When NbWO5 (C2/c) (start: HSE06) is calculated with spin-polarised G0W0 from HSE06, the E(lowest unoccupied d) − E_CBM (G₀W₀/HSE06) is 0.00 eV.